DFT results

gaseous MoO(OiPr)4
functional: PBE0-D3(BJ)
shortest Mo-O distance, centre to ligand: 1.667 Å
maximum Mo-O distance between the central atom and its ligands: 1.903 Å
IAO atomic charge at the Mo center: 1.86 e
net Bader charge on the Mo center: 2.81 e

gaseous MoO2(NEt2)⁺, singlet, cation of: (diethylamido)dioxomolybdenum
functional: ωB97X-D3(BJ)
minimum center–ligand bond length r(Mo–O): 1.654 Å
longest centre–ligand distance r_max(Mo–O): 1.667 Å
Mo–N distance: 1.859 Å
minimum bond angle θ(N–Mo–O): 106 °
largest N–Mo–O bond angle: 107 °
O–Mo–O interatomic angle: 110 °

gaseous MoO2(Me-amd)2⁻, doublet, rearranged, anion of: bis(N,N'-dimethylacetamidinato)dioxomolybdenum
functional: ωB97X-D3(BJ)
smallest Mo–O separation: 1.714 Å
smallest Mo–N separation: 2.112 Å

gaseous MoO2(OMe), name: methoxodioxomolybdenum
functional: ωB97X-D3(BJ)
minimum center–ligand bond length r(Mo–O): 1.681 Å
longest centre–ligand distance r_max(Mo–O): 1.852 Å
smallest angle between two Mo–O bonds at the same Mo atom: 113 °
maximum O-Mo-O angle: 119 °

gaseous Mo(OMe)5
functional: PBE0-D3(BJ)
shortest Mo-O distance, centre to ligand: 1.850 Å
maximum Mo-O distance between the central atom and its ligands: 1.929 Å
IAO atomic charge at the Mo center: 1.76 e
net Bader charge on the Mo center: 2.60 e

gaseous MoO2F2⁺, doublet, cation of: difluorodioxomolybdenum
functional: ωB97X-D3(BJ)
minimum center–ligand bond length r(Mo–O): 1.639 Å
longest centre–ligand distance r_max(Mo–O): 1.783 Å
distance between the central Mo atom and a coordinating F atom: 1.781 Å
F–Mo–F interatomic angle: 115 °
minimum bond angle θ(F–Mo–O): 110 °
largest F–Mo–O bond angle: 111 °

gaseous MoO2(OH)2⁻, doublet, anion of: dihydroxodioxomolybdenum
functional: ωB97X-D3(BJ)
minimum center–ligand bond length r(Mo–O): 1.718 Å
longest centre–ligand distance r_max(Mo–O): 1.987 Å
smallest angle between two Mo–O bonds at the same Mo atom: 84 °
maximum O-Mo-O angle: 116 °

gaseous MoO2(OH), name: hydroxodioxomolybdenum
functional: ωB97X-D3(BJ)
minimum center–ligand bond length r(Mo–O): 1.677 Å
longest centre–ligand distance r_max(Mo–O): 1.876 Å
smallest angle between two Mo–O bonds at the same Mo atom: 113 °
maximum O-Mo-O angle: 120 °

gaseous MoOCl(OMe)⁻, doublet, anion of: chloro(methoxo)oxomolybdenum
functional: ωB97X-D3(BJ)
minimum center–ligand bond length r(Mo–O): 1.678 Å
longest centre–ligand distance r_max(Mo–O): 1.938 Å
Mo–Cl distance: 2.353 Å
minimum bond angle θ(Cl–Mo–O): 118 °
largest Cl–Mo–O bond angle: 120 °
O–Mo–O interatomic angle: 122 °

gaseous Mo(OAc)2⁺, quartet, cation of: bis(acetato)molybdenum
functional: ωB97X-D3(BJ)
minimum center–ligand bond length r(Mo–O): 1.998 Å
longest centre–ligand distance r_max(Mo–O): 2.093 Å
smallest angle between two Mo–O bonds at the same Mo atom: 64 °
maximum O-Mo-O angle: 177 °

gaseous MoO2(OEt)2
functional: PBE0-D3(BJ)
shortest Mo-O distance, centre to ligand: 1.680 Å
maximum Mo-O distance between the central atom and its ligands: 1.857 Å
IAO atomic charge at the Mo center: 1.81 e
net Bader charge on the Mo center: 2.71 e

gaseous MoO(OMe), name: methoxooxomolybdenum
functional: ωB97X-D3(BJ)
minimum center–ligand bond length r(Mo–O): 1.676 Å
longest centre–ligand distance r_max(Mo–O): 1.876 Å
O–Mo–O interatomic angle: 142 °

gaseous MoOCl(OMe)⁺, doublet, cation of: chloro(methoxo)oxomolybdenum
functional: ωB97X-D3(BJ)
minimum center–ligand bond length r(Mo–O): 1.629 Å
longest centre–ligand distance r_max(Mo–O): 1.769 Å
Mo–Cl distance: 2.187 Å
minimum bond angle θ(Cl–Mo–O): 113 °
largest Cl–Mo–O bond angle: 117 °
O–Mo–O interatomic angle: 112 °

gaseous MoO(acac)2, name: bis(acetylacetonato)oxomolybdenum
functional: ωB97X-D3(BJ)
minimum center–ligand bond length r(Mo–O): 1.649 Å
longest centre–ligand distance r_max(Mo–O): 2.084 Å
smallest angle between two Mo–O bonds at the same Mo atom: 80 °
maximum O-Mo-O angle: 138 °

gaseous MoO(acac)2⁺, doublet, cation of: bis(acetylacetonato)oxomolybdenum
functional: ωB97X-D3(BJ)
minimum center–ligand bond length r(Mo–O): 1.633 Å
longest centre–ligand distance r_max(Mo–O): 1.989 Å
smallest angle between two Mo–O bonds at the same Mo atom: 84 °
maximum O-Mo-O angle: 144 °

gaseous MoOCl(OtBu)⁺, doublet, cation of: (tert-butoxo)chlorooxomolybdenum
functional: ωB97X-D3(BJ)
minimum center–ligand bond length r(Mo–O): 1.633 Å
longest centre–ligand distance r_max(Mo–O): 1.756 Å
Mo–Cl distance: 2.194 Å
minimum bond angle θ(Cl–Mo–O): 113 °
largest Cl–Mo–O bond angle: 117 °
O–Mo–O interatomic angle: 112 °

Mo(110) under a methylated silica monolayer that faces it with 4 metal-bound oxygens per Si8O12 cell, a model of a low-k dielectric
functional: r2SCAN+rVV10
remark: an idealized interface
closest Mo-O distance: 2.13 Å
closest Mo-Si distance: 3.35 Å
work function including the monolayer's own dipole: 2.89 eV
Bader charge of the monolayer per cell: -2.92 e